Crystal  Space group  Functional  Result
C6H2O2Cl4·3H2O  P-1, no. 2  r²SCAN+rVV10  ⟨q_Bader⟩(C) 0.32 e; ⟨q_Bader⟩(H) 0.64 e; ⟨q_Bader⟩(O) -1.24 e; ⟨q_Bader⟩(Cl) -0.20 e
Ni4TiSc  F-43m, no. 216  r2SCAN meta-GGA  ⟨q_Bader⟩(Sc) 1.52 e; ⟨q_Bader⟩(Ti) 1.33 e; ⟨q_Bader⟩(Ni) -0.71 e
C34H26Co2N8O10  P-1, no. 2  r²SCAN+rVV10  ⟨q_Bader⟩(Co) 1.34 e; ⟨q_Bader⟩(C) 0.45 e; ⟨q_Bader⟩(O) -1.25 e; ⟨q_Bader⟩(N) -1.35 e; ⟨q_Bader⟩(H) 0.20 e
UI2Cl  Cmcm, no. 63  r²SCAN+rVV10  ⟨q_Bader⟩(U) 1.92 e; ⟨q_Bader⟩(I) -0.60 e; ⟨q_Bader⟩(Cl) -0.71 e